DFT results

N(Si)2 dangling-bond defect near the interfaces of Si3N4 with the polar faces of Al0.25Ga0.75N, 5.5 Å into the amorphous Si3N4 from interface 1, the metal face, (0001), of Al0.25Ga0.75N against Si3N4, total charge 0, reaction: N• + H2 → N-H + H
functional: HISS
remark: one path at one site in one model; an end point may not be fully relaxed; more than one step, with one saddle converged; not checked against measurements
relative energy of the transition state (zero: separated neutral dangling bond and H2 gas molecule): 1.19 eV

N(Si)2 dangling-bond defect near the interfaces of Si3N4 with the polar faces of GaN, 5.5 Å into the amorphous Si3N4 from interface 1, the Ga face, (0001), of GaN against Si3N4, total charge 0, reaction: N• + H2 → N-H + H
functional: LC-ωPBE
remark: one path at one site in one model; an end point may not be fully relaxed; more than one step, with one saddle converged; not checked against measurements
relative energy of the transition state (zero: separated neutral dangling bond and H2 gas molecule): 1.20 eV

a Si dangling bond (backed by three C) near the interface of SiO2 on 4H-SiC(1-100), 0.2 Å into the 4H-SiC from interface 1, total charge 0, reaction: Si• + H2 → Si-H + H
functional: HSE06
remark: one path at one site in one model; a doubtful saddle; no saddle lies above both ends; this method missed its lab check
relative energy of the transition state (zero: separated neutral dangling bond and H2 gas molecule): 0.99 eV

N dangling bond (backed by three Ga) near the interface of Al2O3 on GaN(0001), 1.1 Å into the GaN from interface 2, the N face, (000-1), of GaN against Al2O3, total charge 0, reaction: among the atoms of N• + H2, a step that breaks N-H and forms N-H
functional: r²SCAN+rVV10
remark: one path at one site in one model; a more direct path may be much lower; not checked against measurements
relative energy of the transition state (zero: separated neutral dangling bond and H2 gas molecule): 0.68 eV

a Si dangling bond (backed by three O) near the interface of SiO2 on Si(110), 4.3 Å into the amorphous SiO2 from interface 2, total charge 0, reaction: Si• + H2 → Si-H + H
functional: LC-ωPBE
remark: one path at one site in one model; the same calculation in HSE06 missed its lab check
relative energy of the transition state (zero: separated neutral dangling bond and H2 gas molecule): 0.66 eV
reaction energy from isolated reactants to isolated products: 0.25 eV

As DB (backed by 2 Ga) near the Al2O3/GaAs(001) interface (As-terminated GaAs), 0.7 Å into the GaAs from interface 1, the upper As-terminated (001) face of GaAs against Al2O3, total charge 0, reaction: As• + H2 → As-H + H
functional: RPBE
remark: one path at one site in one model; a route with other bond changes is lower; the released atom ends up bonded, not free; not checked against measurements
relative energy of the transition state (zero: separated neutral dangling bond and H2 gas molecule): 1.04 eV

HfO2/SiO2 on Si(110), Si dangling bond (backed by three Si, a centre of the Pb family) near the interface, 0.7 Å into the Si from interface 1, the upper (110) face of Si against SiO2, total charge 0, reaction: Si• + H2 → Si-H + H
functional: r2SCAN
remark: one path at one site in one model; a doubtful saddle; no saddle lies above both ends; the same calculation in HSE06 missed its lab check
relative energy of the transition state (zero: separated neutral dangling bond and H2 gas molecule): 1.20 eV

Ge dangling bond back-bonded to two Ge and one O near the HfO2/Ge(001) interface, 0.4 Å into the Ge from interface 2, the lower (001) face of Ge against HfO2, total charge 0, reaction: Ge• + H2 → Ge-H + H
functional: r2SCAN
remark: one path at one site in one model; the released atom ends up bonded, not free; more than one step, with one saddle converged; not checked against measurements
relative energy of the transition state (zero: separated neutral dangling bond and H2 gas molecule): 0.81 eV

a Ga dangling bond (backed by three N) near the interface of SiO2 on the polar faces of GaN, 0.7 Å into the GaN from interface 1, the Ga face, (0001), of GaN against SiO2, total charge 0, reaction: Ga• + H2 → Ga-H + H
functional: RPBE
remark: one path at one site in one model; the released atom ends up bonded, not free; not checked against measurements
relative energy of the transition state (zero: separated neutral dangling bond and H2 gas molecule): 1.68 eV
final-state energy relative to the isolated neutral dangling bond and gas-phase H2: 1.13 eV
reaction energy from isolated reactants to isolated products: 1.53 eV

Ge dangling bond back-bonded to two Ge and one O near the Al2O3/Ge(001) interface, 0.3 Å into the Ge from interface 2, the lower (001) face of Ge against Al2O3, total charge 0, reaction: Ge• + H2 → Ge-H + H
functional: LC-ωPBE
remark: one path at one site in one model; the released atom ends up bonded, not free; an end point may not be fully relaxed; more than one step, with one saddle converged; not checked against measurements
relative energy of the transition state (zero: separated neutral dangling bond and H2 gas molecule): 1.32 eV

N dangling bond (backed by two Si) near the interface of Si3N4 on Si(001), 4.4 Å into the amorphous Si3N4 from interface 1, total charge 0, reaction: N• + H2 → N-H + H
functional: HSE06
remark: one path at one site in one model; not checked against measurements
relative energy of the transition state (zero: separated neutral dangling bond and H2 gas molecule): 0.68 eV
reaction energy from isolated reactants to isolated products: -0.08 eV

a Ge dangling bond (backed by two Si and one Ge) near the interface of SiO2 on relaxed Si0.5Ge0.5(001), 0.5 Å into the Si0.5Ge0.5 from interface 2, total charge 0, reaction: Ge• + H2 → Ge-H + H
functional: r²SCAN+rVV10
remark: one path at one site in one model; the released atom ends up bonded, not free; the same calculation in HSE06 missed its lab check
relative energy of the transition state (zero: separated neutral dangling bond and H2 gas molecule): 0.84 eV
final-state energy relative to the isolated neutral dangling bond and gas-phase H2: -0.08 eV
reaction energy from isolated reactants to isolated products: 1.31 eV

N dangling bond (backed by two Si) near the interface of Si2N2O on Si(001), 4.6 Å into the amorphous Si2N2O from interface 1, total charge 0, reaction: N• + H2 → N-H + H
functional: HISS
remark: one path at one site in one model; not checked against measurements
relative energy of the transition state (zero: separated neutral dangling bond and H2 gas molecule): 0.69 eV
final-state energy relative to the isolated neutral dangling bond and gas-phase H2: 0.06 eV
reaction energy from isolated reactants to isolated products: -0.17 eV

a Ge dangling bond (backed by three Ge) near the interface of GeO2 on Ge(001), 1.5 Å into the Ge from interface 2, total charge 0, reaction: Ge• + H2 → Ge-H + H
functional: HISS
remark: one path at one site in one model; the released atom ends up bonded, not free; more than one step, with one saddle converged; not checked against measurements
relative energy of the transition state (zero: separated neutral dangling bond and H2 gas molecule): 1.80 eV